First-principles data

formula & space group & case & theory & remark & result \\
\hline
HfTi3O8 & P2/m, No. 10 & -0.5% biaxial strain in the (100) plane & GFN1-xTB (tight binding) & - & harmonic mean of the directional hole effective masses 0.904 m₀; E_strained − E_unstrained 0.354 meV atom⁻¹; mean in-plane stress σ∥ (positive = tensile) -1.116 GPa \\
Li2ZnSnSe4 & I-4, No. 82 & +2% biaxial strain in the (001) plane & optB88-vdW & - & harmonic mean of the directional hole effective masses 0.418 m₀; E_strained − E_unstrained 2.017 meV atom⁻¹; mean in-plane stress σ∥ (positive = tensile) 0.633 GPa \\
Sc2InAlN4 & C2/m, No. 12 & +3% shear strain between [100] and [010] & DFT (PBE) & - & harmonic mean of the directional hole effective masses 0.630 m₀; E_strained − E_unstrained 2.513 meV atom⁻¹; shear component of the stress tensor 2.407 GPa \\
Ge3Hf3N8 & P-6 & -2% biaxial strain in the (0001) plane & TPSS & - & harmonic mean of the directional hole effective masses 1.451 m₀ \\
Na3AgS2 & Ibam, No. 72 & - & RPBE & doubtful & harmonic mean of the directional hole effective masses 1.496 m₀ \\
BaPbSr2Hf4O12 & I4/mmm, No. 139 & -0.5% biaxial strain in the (001) plane & r2SCAN meta-GGA & doubtful & harmonic mean of the directional hole effective masses 1.598 m₀ \\
natroxalate (NaCO2) & - & +0.5% uniaxial strain along [010] & WC & doubtful & harmonic mean of the directional hole effective masses 5.657 m₀ \\
Ga2AlSbAs2 & Cm, No. 8 & - & DFT (PBEsol) & - & harmonic mean of the directional hole effective masses 0.101 m₀ \\